DFT results

Compound; System; Method; Equilibrium length of the product's new Si-F bond [Å]
Si(100)(2×1) with two Cl atoms per dimer (one on each Si); etch step (*Si)2(*SiCl)Si• + PF5(g) → (*Si)2(*SiCl)SiF + PF4(g) (the dangling bond taking F from PF5), 1.18 nm² cell; r2SCAN+rVV10; 1.60